Calculated properties

WS2, doped with 10^20 cm⁻³ Nb, grown at 900 °C with anion share 0.4 by VASP (PBEsol with hybrid band edges) (remark: in holes, at the solubility limit) → log10 of the maximum achievable doping in cm⁻³ 19.43
Mg-doped InP (10^18.4 cm⁻³) grown at 1000 °C with an anion share of 1 by our DFT code (r²SCAN) (remark: in holes, at the solubility limit) → log10 of the maximum achievable doping in cm⁻³ 18.26
GaSb–AlSb alloy (40% AlSb) doped with Ge to 10^19.1 cm⁻³, grown at 520 °C, anion share 0.5 and a hydrogen partial pressure of 10^−3 bar, with a post-growth anneal at 350 °C by VASP (PBEsol) (remark: in holes, at the solubility limit) → log10 of the maximum achievable doping in cm⁻³ 20.15
aluminum-doped 4H-SiC with a doping concentration of 10^20.7 cm⁻³, grown at 1400 °C and anion share 1 by VASP (PBEsol) (remark: in holes, at the solubility limit) → log10 of the maximum achievable doping in cm⁻³ 19.18